* Rh2CuIn in Fm-3m: r2SCAN meta-GGA formation energy -0.21 eV/atom
* Cu3OF5 in P-1: r2SCAN meta-GGA formation energy -1.55 eV/atom
* Cu4Si in Imma: r2SCAN meta-GGA formation energy 0.01 eV/atom
* Y3NiSi3 in Imm2: r2SCAN meta-GGA formation energy -0.84 eV/atom